| Compound | Space group | Method | r2SCAN gap with SOC [eV] |
|---|---|---|---|
| NaTlCa2Cl6 | R3, no. 146 | r²SCAN with spin–orbit coupling | 4.46 |
| FrK2At3 | P-3m1, no. 164 | r²SCAN with spin–orbit coupling | 2.63 |
| PtTi3S8 | R-3m, no. 166 | r²SCAN with spin–orbit coupling | 0.25 |
| Zn2Pd3O8 | C2/m, no. 12 | r²SCAN with spin–orbit coupling | 1.25 |
| Rb7O2Cl3 | I4/mmm, no. 139 | r²SCAN with spin–orbit coupling | 0.90 |
| Cu4P3Se4 | P-1, no. 2 | r²SCAN with spin–orbit coupling | 1.07 |
| KNaTiO3 | C2/c, no. 15 | r²SCAN with spin–orbit coupling | 4.14 |
| K3Tl3GeBr8 | R-3m, no. 166 | r²SCAN with spin–orbit coupling | 3.20 |
| Y3CuO6 | P-1 | r²SCAN with spin–orbit coupling | 1.13 |
| BaSrGeS4 | P21/m | r²SCAN with spin–orbit coupling | 2.93 |
| Ca3AsCl3 | Pm-3m, no. 221 | r²SCAN with spin–orbit coupling | 2.07 |
| PbSCl | C2/m, no. 12 | r²SCAN with spin–orbit coupling | 1.48 |
| K2TlIrBr6 | R-3 | r²SCAN with spin–orbit coupling | 1.51 |
| C28H26N4NiS4 | P-1, no. 2 | r²SCAN with spin–orbit coupling | 1.86 |
| alpha-SrSiO3 | C2/c | r²SCAN with spin–orbit coupling | 5.33 |
| Ag2GaAlS4 | I-4, no. 82 | r²SCAN with spin–orbit coupling | 2.03 |